Simulation summary

Task: estimate the DFT-r2SCAN result for Pt substituting for Cu in SrCu2Si2 (space group I4/mmm) (1 in 10).
Answer: substitution energy E_sub -1.48 eV

Q: What does DFT (LDA) give for Zn-site Ga (Ga_{Zn}) in rhombohedral ZnNiIrBa (space group R3m, no. 160) (1 in every 8 substituted) (remark: doubtful: it includes the strain energy of another functional's geometry)?
A: The substitution energy E_sub is -0.57 eV.

Task: estimate the optB88-vdW result for Al-site Hg (Hg_{Al}) (next to 10 Al) in triclinic Al11MnLa (space group P-1, no. 2) (1 in every 22 substituted) (remark: doubtful: it includes the strain energy of another functional's geometry).
Answer: substitution energy E_sub 0.64 eV

Task: estimate the DFT-HSE06 result for Al-site Pb (Pb_{Al}) in tetragonal AlZnZr2 (space group I4/mmm, no. 139) (1 in every 8 substituted).
Answer: substitution energy E_sub 0.50 eV

Task: estimate the DFT-PBEsol result for Al-site Ni (Ni_{Al}) in tetragonal Al2ScSi (space group P4/mmm, no. 123) (1 in every 16 substituted).
Answer: substitution energy E_sub -0.71 eV

Q: What does DFT-r2SCAN give for Sn-site In (In_{Sn}) in rhombohedral ordered CaSn0.75Ge0.25N2 (space group R-3m, no. 166) (1 in every 6 substituted)?
A: The substitution energy E_sub is 1.31 eV.

Task: estimate the DFT-r2SCAN result for Te-site Sb (Sb_{Te}) in monoclinic Pb6S5Te (space group P2/m, no. 10) (1 in every 4 substituted) (remark: doubtful).
Answer: substitution energy E_sub 1.39 eV

Task: estimate the DFT-HSE06 result for Sb substituting for Hg in In4HgSeTe2 (space group P2/m) (1 in 4).
Answer: substitution energy E_sub -0.15 eV

Task: estimate the r2SCAN+rVV10 result for Nb-site Zr (Zr_{Nb}) in monoclinic Nb2PtTe6 (space group C2/m, no. 12) (1 in every 10 substituted).
Answer: substitution energy E_sub -1.09 eV

Q: What does DFT-PBEsol give for Na substituting for Ca (next to 12 Au and 2 Ca) in Ca2Au3Bi (space group P6/mmm) (1 in 12)?
A: The substitution energy E_sub is 1.88 eV.

Task: estimate the WC result for Ag-site Zn (Zn_{Ag}) in triclinic AgC2N2H4S (space group P-1, no. 2) (1 in every 6 substituted) (remark: doubtful: it includes the strain energy of another functional's geometry).
Answer: substitution energy E_sub 0.72 eV

Q: What does DFT-r2SCAN give for B substituting for Be in Be2Ge2P3As (space group C2) (1 in 8) (remark: doubtful)?
A: The substitution energy E_sub is 1.58 eV.